Simulation summary

| Crystal | Symmetry | System | Theory | Remark | Result |
|---|---|---|---|---|---|
| Cd2As3I | No. 15 | conduction-band electrons | r2SCAN + SOC | - | Seebeck coefficient at 600 K and a carrier concentration of 1e+18 cm⁻³ -508 uV/K; Seebeck coefficient at 600 K and a carrier concentration of 1e+19 cm⁻³ -314 uV/K; Seebeck coefficient at 600 K and a carrier concentration of 1e+20 cm⁻³ -147 uV/K; Seebeck coefficient at 600 K and a carrier concentration of 1e+21 cm⁻³ -50 uV/K |
| thortveitite-type magnesium diarsenate | - | mobile holes (h⁺) | HSE06 + SOC | - | Seebeck coefficient at 600 K and a carrier concentration of 1e+18 cm⁻³ 756 uV/K; Seebeck coefficient at 600 K and a carrier concentration of 1e+19 cm⁻³ 558 uV/K; Seebeck coefficient at 600 K and a carrier concentration of 1e+20 cm⁻³ 362 uV/K; Seebeck coefficient at 600 K and a carrier concentration of 1e+21 cm⁻³ 183 uV/K |
| Zn2Cd2Te3Se | No. 5 | mobile holes (h⁺) | HSE06 + SOC | - | Seebeck coefficient at 600 K and a carrier concentration of 1e+18 cm⁻³ 556 uV/K; Seebeck coefficient at 600 K and a carrier concentration of 1e+19 cm⁻³ 361 uV/K; Seebeck coefficient at 600 K and a carrier concentration of 1e+20 cm⁻³ 183 uV/K; Seebeck coefficient at 600 K and a carrier concentration of 1e+21 cm⁻³ 64 uV/K |
| NaIO2F2 | No. 63 | conduction-band electrons | HSE06 + SOC | - | Seebeck coefficient at 600 K and a carrier concentration of 1e+18 cm⁻³ -758 uV/K; Seebeck coefficient at 600 K and a carrier concentration of 1e+19 cm⁻³ -560 uV/K; Seebeck coefficient at 600 K and a carrier concentration of 1e+20 cm⁻³ -361 uV/K; Seebeck coefficient at 600 K and a carrier concentration of 1e+21 cm⁻³ -165 uV/K |
| Al2MgSi2 | No. 164 | mobile holes (h⁺) | r2SCAN + SOC | The undoped crystal's own electrons and holes change the coefficient by 10 μV/K or more up to 10²¹ per cm³ at 300 K, up to 10²¹ at 600 K and up to 10²¹ at 900 K, and the second set's often at heavier doping and lower temperature too. Those values, of which some even have their sign reversed, hang on the overlap, and on giving electrons and holes the same relaxation time. r2SCAN can close a real gap. HSE06 gives these bands no gap | Seebeck coefficient at 600 K and a carrier concentration of 1e+18 cm⁻³ -29 uV/K; Seebeck coefficient at 600 K and a carrier concentration of 1e+19 cm⁻³ -28 uV/K; Seebeck coefficient at 600 K and a carrier concentration of 1e+20 cm⁻³ -24 uV/K; Seebeck coefficient at 600 K and a carrier concentration of 1e+21 cm⁻³ 23 uV/K |
| Cd3Se2S | No. 9 | conduction-band electrons | HSE06 + SOC | - | Seebeck coefficient at 600 K and a carrier concentration of 1e+18 cm⁻³ -326 uV/K; Seebeck coefficient at 600 K and a carrier concentration of 1e+19 cm⁻³ -148 uV/K; Seebeck coefficient at 600 K and a carrier concentration of 1e+20 cm⁻³ -45 uV/K |
| PtSiSb | Pbca | holes | r2SCAN + SOC | The undoped crystal's own electrons and holes change the coefficient by 10 μV/K or more up to 10¹⁸ per cm³ at 300 K, up to 10¹⁹ at 600 K and up to 10²⁰ at 900 K, and the second set's often at heavier doping and lower temperature too. Those values hang on the gap, and on giving electrons and holes the same relaxation time. HSE06 gives these bands a gap of 0.40 eV | Seebeck coefficient at 600 K and a carrier concentration of 1e+18 cm⁻³ 177 uV/K; Seebeck coefficient at 600 K and a carrier concentration of 1e+19 cm⁻³ 265 uV/K; Seebeck coefficient at 600 K and a carrier concentration of 1e+20 cm⁻³ 236 uV/K; Seebeck coefficient at 600 K and a carrier concentration of 1e+21 cm⁻³ 82 uV/K |
| WO5Se | No. 9 | mobile holes (h⁺) | HSE06 + SOC | - | Seebeck coefficient at 600 K and a carrier concentration of 1e+18 cm⁻³ 707 uV/K; Seebeck coefficient at 600 K and a carrier concentration of 1e+19 cm⁻³ 509 uV/K; Seebeck coefficient at 600 K and a carrier concentration of 1e+20 cm⁻³ 312 uV/K; Seebeck coefficient at 600 K and a carrier concentration of 1e+21 cm⁻³ 126 uV/K |
| cadmium(II) oxide | No. 186 | conduction-band electrons | r2SCAN + SOC | The undoped crystal's own electrons and holes change the coefficient by 10 μV/K or more up to 10¹⁸ per cm³ at 300 K, up to 10¹⁹ at 600 K and up to 10¹⁹ at 900 K, and the second set's often at heavier doping and lower temperature too. Those values hang on the gap, and on giving electrons and holes the same relaxation time. r2SCAN usually makes a gap too narrow. HSE06 gives these bands a gap of 1.03 eV | Seebeck coefficient at 600 K and a carrier concentration of 1e+18 cm⁻³ -106 uV/K; Seebeck coefficient at 600 K and a carrier concentration of 1e+19 cm⁻³ -101 uV/K |
| Al2GaSb3 | No. 9 | mobile holes (h⁺) | HSE06 + SOC | - | Seebeck coefficient at 600 K and a carrier concentration of 1e+18 cm⁻³ 513 uV/K; Seebeck coefficient at 600 K and a carrier concentration of 1e+19 cm⁻³ 317 uV/K; Seebeck coefficient at 600 K and a carrier concentration of 1e+20 cm⁻³ 144 uV/K; Seebeck coefficient at 600 K and a carrier concentration of 1e+21 cm⁻³ 53 uV/K |
| BaCa2Bi2 | P-3m1 | holes | HSE06 + SOC | - | Seebeck coefficient at 600 K and a carrier concentration of 1e+18 cm⁻³ 591 uV/K; Seebeck coefficient at 600 K and a carrier concentration of 1e+19 cm⁻³ 396 uV/K; Seebeck coefficient at 600 K and a carrier concentration of 1e+20 cm⁻³ 225 uV/K; Seebeck coefficient at 600 K and a carrier concentration of 1e+21 cm⁻³ 110 uV/K |
| Pt4Ti3Sb4 | No. 121 | mobile holes (h⁺) | HSE06 + SOC | - | Seebeck coefficient at 600 K and a carrier concentration of 1e+18 cm⁻³ 727 uV/K; Seebeck coefficient at 600 K and a carrier concentration of 1e+19 cm⁻³ 529 uV/K; Seebeck coefficient at 600 K and a carrier concentration of 1e+20 cm⁻³ 333 uV/K; Seebeck coefficient at 600 K and a carrier concentration of 1e+21 cm⁻³ 154 uV/K |
| cotunnite-type calcium dihydride | - | conduction-band electrons | HSE06 + SOC | - | Seebeck coefficient at 600 K and a carrier concentration of 1e+18 cm⁻³ -660 uV/K; Seebeck coefficient at 600 K and a carrier concentration of 1e+19 cm⁻³ -462 uV/K; Seebeck coefficient at 600 K and a carrier concentration of 1e+20 cm⁻³ -268 uV/K; Seebeck coefficient at 600 K and a carrier concentration of 1e+21 cm⁻³ -103 uV/K |
| CaV2O6 | C2/m | electrons | HSE06 + SOC | - | Seebeck coefficient at 600 K and a carrier concentration of 1e+18 cm⁻³ -835 uV/K; Seebeck coefficient at 600 K and a carrier concentration of 1e+19 cm⁻³ -637 uV/K; Seebeck coefficient at 600 K and a carrier concentration of 1e+20 cm⁻³ -439 uV/K; Seebeck coefficient at 600 K and a carrier concentration of 1e+21 cm⁻³ -243 uV/K |
| Hg3SeS2 | No. 36 | conduction-band electrons | r2SCAN + SOC | The undoped crystal's own electrons and holes change the coefficient by 10 μV/K or more up to 10¹⁸ per cm³ at 300 K, up to 10¹⁹ at 600 K and up to 10¹⁹ at 900 K, and the second set's often at heavier doping and lower temperature too. Those values hang on the gap, and on giving electrons and holes the same relaxation time. r2SCAN can close a real gap. HSE06 gives these bands a gap of 0.23 eV | Seebeck coefficient at 600 K and a carrier concentration of 1e+18 cm⁻³ -63 uV/K; Seebeck coefficient at 600 K and a carrier concentration of 1e+19 cm⁻³ -76 uV/K |
| Cu2AgPSe4 | No. 121 | conduction-band electrons | HSE06 + SOC | - | Seebeck coefficient at 600 K and a carrier concentration of 1e+18 cm⁻³ -367 uV/K; Seebeck coefficient at 600 K and a carrier concentration of 1e+19 cm⁻³ -199 uV/K; Seebeck coefficient at 600 K and a carrier concentration of 1e+20 cm⁻³ -126 uV/K; Seebeck coefficient at 600 K and a carrier concentration of 1e+21 cm⁻³ -69 uV/K |
| Dion–Jacobson Ta2NdRbO7 | No. 123 | mobile holes (h⁺) | r2SCAN + SOC | - | Seebeck coefficient at 600 K and a carrier concentration of 1e+18 cm⁻³ 778 uV/K; Seebeck coefficient at 600 K and a carrier concentration of 1e+19 cm⁻³ 580 uV/K; Seebeck coefficient at 600 K and a carrier concentration of 1e+20 cm⁻³ 382 uV/K; Seebeck coefficient at 600 K and a carrier concentration of 1e+21 cm⁻³ 196 uV/K |
| Sr2Ca3Sb4 | P21/c | electrons | HSE06 + SOC | - | Seebeck coefficient at 600 K and a carrier concentration of 1e+18 cm⁻³ -241 uV/K; Seebeck coefficient at 600 K and a carrier concentration of 1e+19 cm⁻³ -493 uV/K; Seebeck coefficient at 600 K and a carrier concentration of 1e+20 cm⁻³ -328 uV/K; Seebeck coefficient at 600 K and a carrier concentration of 1e+21 cm⁻³ -124 uV/K |
| Cd2MgSe2S | No. 36 | conduction-band electrons | HSE06 + SOC | - | Seebeck coefficient at 600 K and a carrier concentration of 1e+18 cm⁻³ -364 uV/K; Seebeck coefficient at 600 K and a carrier concentration of 1e+19 cm⁻³ -178 uV/K; Seebeck coefficient at 600 K and a carrier concentration of 1e+20 cm⁻³ -55 uV/K |
| Ba5BiSbO2 | P4/mmm | electrons | r2SCAN + SOC | The undoped crystal's own electrons and holes change the coefficient by 10 μV/K or more up to 10¹⁸ per cm³ at 600 K and up to 10¹⁹ at 900 K, and the second set's often at heavier doping and lower temperature too. Those values hang on the gap, and on giving electrons and holes the same relaxation time. r2SCAN usually makes a gap too narrow. HSE06 gives these bands a gap of 0.52 eV | Seebeck coefficient at 600 K and a carrier concentration of 1e+18 cm⁻³ -279 uV/K; Seebeck coefficient at 600 K and a carrier concentration of 1e+19 cm⁻³ -239 uV/K; Seebeck coefficient at 600 K and a carrier concentration of 1e+20 cm⁻³ -94 uV/K |
| chalcopyrite CdSiSb2 | - | mobile holes (h⁺) | HSE06 + SOC | - | Seebeck coefficient at 600 K and a carrier concentration of 1e+18 cm⁻³ 462 uV/K; Seebeck coefficient at 600 K and a carrier concentration of 1e+19 cm⁻³ 276 uV/K; Seebeck coefficient at 600 K and a carrier concentration of 1e+20 cm⁻³ 137 uV/K; Seebeck coefficient at 600 K and a carrier concentration of 1e+21 cm⁻³ 56 uV/K |
| β-pearl ash | - | mobile holes (h⁺) | r2SCAN + SOC | The holes are so heavy that they may hop rather than move in bands, which the calculation assumes | Seebeck coefficient at 600 K and a carrier concentration of 1e+18 cm⁻³ 820 uV/K; Seebeck coefficient at 600 K and a carrier concentration of 1e+19 cm⁻³ 622 uV/K; Seebeck coefficient at 600 K and a carrier concentration of 1e+20 cm⁻³ 423 uV/K; Seebeck coefficient at 600 K and a carrier concentration of 1e+21 cm⁻³ 223 uV/K |
| AlBa2SbO6 | No. 225 | mobile holes (h⁺) | r2SCAN + SOC | - | Seebeck coefficient at 600 K and a carrier concentration of 1e+18 cm⁻³ 801 uV/K; Seebeck coefficient at 600 K and a carrier concentration of 1e+19 cm⁻³ 603 uV/K; Seebeck coefficient at 600 K and a carrier concentration of 1e+20 cm⁻³ 405 uV/K; Seebeck coefficient at 600 K and a carrier concentration of 1e+21 cm⁻³ 209 uV/K |
| Ag3RbS2 | No. 12 | mobile holes (h⁺) | r2SCAN + SOC | The undoped crystal's own electrons and holes change the coefficient by 10 μV/K or more up to 10¹⁸ per cm³ at 600 K and up to 10¹⁹ at 900 K, and the second set's often at heavier doping and lower temperature too. Those values, of which some even have their sign reversed, hang on the gap, and on giving electrons and holes the same relaxation time. r2SCAN usually makes a gap too narrow. HSE06 gives these bands a gap of 1.15 eV | Seebeck coefficient at 600 K and a carrier concentration of 1e+18 cm⁻³ 536 uV/K; Seebeck coefficient at 600 K and a carrier concentration of 1e+19 cm⁻³ 465 uV/K; Seebeck coefficient at 600 K and a carrier concentration of 1e+20 cm⁻³ 271 uV/K; Seebeck coefficient at 600 K and a carrier concentration of 1e+21 cm⁻³ 97 uV/K |